Simulation summary

* Mn at the Σ5 (210)[001] symmetric tilt grain boundary in fcc Ir, substituting on the most compressed Ir site, one solute atom per 0.83 nm²: r2SCAN (remark: this method missed its lab check) impurity segregation energy with respect to the substitutional position in bulk Ir (negative = attractive) -0.04 eV